DFT results

[PBEsol] cadmium mercury zinc telluride (Cd3HgZn2Te6) in P3m1, neutral point defect Cu_{i}, 36-atom supercell: max. displacement of host atoms = 0.165 Å
[r²SCAN] Ba5Ge2Bi in I4/mcm, neutral point defect Ba_{i}, 32-atom supercell: max. displacement of host atoms = 0.680 Å
[r²SCAN] intermetallic Zr5Cu3 in P4/mmm, neutral point defect O_{i}, 32-atom supercell: max. displacement of host atoms = 0.292 Å
[r²SCAN] VCr2AlB4 in Pmmm, neutral N interstitial, 32-atom cell: max. displacement of host atoms = 0.121 Å
[PBEsol] ScAgP2O7 in C2, neutral Cu interstitial, 33-atom cell: max. displacement of host atoms = 0.640 Å
[PBEsol] intermetallic SrZn3Ga9 in P-1, neutral point defect Sr_{i}, 26-atom supercell: max. displacement of host atoms = 3.117 Å
[r²SCAN] Pt3Ni5 in Cmmm, neutral O interstitial, 32-atom cell: max. displacement of host atoms = 0.397 Å
[r²SCAN] intermetallic LaAg9Zn3 in P-1, neutral point defect Zn_{i}, 26-atom supercell: max. displacement of host atoms = 0.757 Å
[r²SCAN] BaScP2O8 in P-3m1, neutral H interstitial, 36-atom cell: max. displacement of host atoms = 0.319 Å
[r²SCAN] InSeS in P21/c, neutral point defect O_{i}, 24-atom supercell: max. displacement of host atoms = 0.456 Å
[r²SCAN] La2Au3Al4Ge in P-4m2, neutral La interstitial, 30-atom cell: max. displacement of host atoms = 2.352 Å
[PBEsol] Ni2PO5 in Fddd, neutral point defect H_{i}, 32-atom supercell: max. displacement of host atoms = 0.492 Å